DFT results

an O vacancy with 2 N in place of 2 O beside it near the interface of amorphous HfO2 on monolayer WS2, 1.1 Å into the amorphous HfO2 from interface 1
functional: HISS
remark: one site in one model; shallow levels aren't counted; involves a charge at which two N have bonded as N2 or its anion; the defect moves or rebonds away from this site; includes a wider rearrangement of the stack
energetically favoured charge state with the Fermi level at the valence-band maximum of single-layer WS₂: 6 e
energetically most favourable defect charge with the Fermi level at the CB edge of a single WS₂ layer: 0.00 e